Q: What does PBE0-D3(BJ)/SMD//B3LYP-D4 with no outer waters give for the formation of [Ni(HS)(H2O)5]⁺ from [Ni(H2O)6]²⁺ and HS⁻ with release of H2O in aqueous solution (ligand, in any protonation state: sulfide) (remark: the same calculation in ωB97M-V/SMD missed its lab check; the method's mean absolute error on like measurements is 8.8 log units)?
A: The log10 K_assoc at T = 25 °C is 11.9.

Task: estimate the ωB97M-V/C-PCM//B3LYP-D4 with no outer waters result for the aqueous equilibrium [ZrF5(H2O)]⁻ + F⁻ ⇌ [ZrF6]²⁻ + H2O (remark: the same calculation in ωB97M-V/SMD missed its lab check).
Answer: log10 K_assoc at T = 25 °C 17.0

Q: What does ωB97M-V/SMD//B3LYP-D4 with no outer waters give for the formation of [Pt(C3H4N2)(OH)(H2O)2]⁺ from [Pt(H2O)4]²⁺ and C3H3N2⁻ with release of H2O in aqueous solution (ligand, in any protonation state: pyrazole) (remark: this method missed its lab check; the method's mean absolute error on like measurements is 8.1 log units)?
A: The log10 K_assoc at T = 25 °C is 33.5 and the standard-state reaction Gibbs free energy (25 °C) is -191.3 kJ/mol.

Q: What does ωB97M-V/SMD//B3LYP-D4 with no outer waters give for the aqueous equilibrium [Cd(H2O)7]²⁺ + HPO4²⁻ ⇌ [Cd(HPO4)(H2O)5] + 2 H2O (ligand, in any protonation state: phosphate) (remark: this method missed its lab check; the method's mean absolute error on like measurements is 8.1 log units)?
A: The log10 K_assoc at T = 25 °C is 10.5 and the standard-state reaction Gibbs free energy (25 °C) is -60.0 kJ/mol.

Task: estimate the PBE0-D3(BJ)/SMD//B3LYP-D4 with 12 explicit outer waters result for the aqueous-phase reaction [Zn(H2O)6]²⁺ + C2H8N2 → [Zn(C2H8N2)(H2O)4]²⁺ + 2 H2O (ligand, in any protonation state: ethylenediamine) (remark: the same calculation in ωB97M-V/SMD missed its lab check; the method's mean absolute error on like measurements is 2.2 log units; a structure keeps a stray imaginary mode).
Answer: log10 K_assoc at T = 25 °C 11.4

Q: What does ωB97M-V/SMD//B3LYP-D4 with 12 explicit outer waters plus a DLPNO-CCSD(T) correction found without them give for the aqueous-phase substitution reaction [Au(NH3)(H2O)]⁺ + NH3 → [Au(NH3)2]⁺ + H2O (remark: the same calculation in ωB97M-V/SMD missed its lab check; the method's mean absolute error on like measurements is 2.3 log units)?
A: The log10 K_assoc at T = 25 °C is 12.8.

Task: estimate the LC-ωPBE-D3(BJ)/SMD//B3LYP-D4 with no outer waters result for the formation of [Zn(C3H4N2)2(H2O)4]²⁺ from [Zn(C3H4N2)(H2O)5]²⁺ and C3H4N2 in aqueous solution with release of H2O (ligand, in any protonation state: pyrazole) (remark: the same calculation in ωB97M-V/SMD missed its lab check; the method's mean absolute error on like measurements is 8.8 log units).
Answer: log10 K_assoc at T = 25 °C 2.5

Q: What does ωB97M-V/SMD//B3LYP-D4 with 12 explicit outer waters give for the aqueous-phase substitution reaction [Au(H2O)2]⁺ + C2H3N3 → [Au(C2H3N3)(H2O)]⁺ + H2O (ligand, in any protonation state: 1,2,4-triazole) (remark: this method missed its lab check; the method's mean absolute error on like measurements is 1.8 log units)?
A: The log10 K_assoc at T = 25 °C is 8.0 and the standard-state reaction Gibbs free energy (25 °C) is -45.5 kJ/mol.

Task: estimate the r2SCAN-D4/SMD//B3LYP-D4 with 12 explicit outer waters result for the aqueous complexation reaction [Al(H2O)6]³⁺ + C2H3O2⁻ = [Al(C2H3O2)(H2O)5]²⁺ + H2O (ligand, in any protonation state: acetate) (remark: the same calculation in ωB97M-V/SMD missed its lab check; the method's mean absolute error on like measurements is 1.9 log units).
Answer: log10 K_assoc at T = 25 °C 3.5

Q: What does PBE0-D3(BJ)/SMD//B3LYP-D4 with no outer waters give for the formation of the neutral aqueous complex [SnCl2(H2O)2] from [SnCl(H2O)3]⁺ and Cl⁻ with release of H2O (remark: the same calculation in ωB97M-V/SMD missed its lab check; the method's mean absolute error on like measurements is 8.8 log units)?
A: The log10 K_assoc at T = 25 °C is 10.7.

Task: estimate the r2SCAN-D4/SMD//B3LYP-D4 with 12 explicit outer waters result for the formation of [Ru(H2PO4)2(H2O)4]⁺ from [Ru(H2PO4)(H2O)5]²⁺ and H2PO4⁻ with release of H2O in aqueous solution (ligand, in any protonation state: phosphate) (remark: the same calculation in ωB97M-V/SMD missed its lab check; the method's mean absolute error on like measurements is 1.9 log units).
Answer: log10 K_assoc at T = 25 °C 2.0

Task: estimate the ωB97M-V/C-PCM//B3LYP-D4 with no outer waters result for the aqueous equilibrium [Zn(H2O)6]²⁺ + C3H5NO2S²⁻ ⇌ [Zn(C3H5NO2S)(H2O)2] + 4 H2O (ligand, in any protonation state: L-cysteinate) (remark: the same calculation in ωB97M-V/SMD missed its lab check).
Answer: log10 K_assoc at T = 25 °C 28.3